Ta in fcc Cu at the Σ = 11 symmetric tilt boundary, GB plane (332), rotation axis [1-10], substituting on the most compressed Cu site, one solute atom per 1.20 nm² | r²SCAN (remark: this method missed its lab check) | energy change on moving the solute from a substitutional site in bulk Cu to the segregation site: -0.05 eV